Simulation summary

r2SCAN+rVV10 run on BaFeAlSe4 [P1] finished: formation energy per atom = -1.2 eV per atom
r²SCAN run on Na3BO3 [P21/m] finished: formation energy per atom = -2.1 eV per atom
r2SCAN+rVV10 run on CaTiIrO6 [P21] finished: mean atomic volume = 12 Å3/atom
r²SCAN run on LiAlF4 [I41md] finished: shear modulus μ = 51 GPa, Young's modulus = 129 GPa
r²SCAN run on MgCuGa [Imma] finished: calculated density = 5.68 g/cc, cohesive energy (E_coh) = 3.02 eV per atom, electronic DOS g(E_F) = 0.25 per eV per atom
r2SCAN+rVV10 run on La2CuCoO6 [R-3] finished: mean atomic volume = 11 Å3/atom
r²SCAN run on Sr2La3Ge3 [P63/mcm] finished: calculated density = 5.33 g/cc, electronic DOS g(E_F) = 0.07 per eV per atom
r2SCAN+rVV10 run on V4Ni5Sb5 [I-4] finished: formation energy per atom = -0.2 eV per atom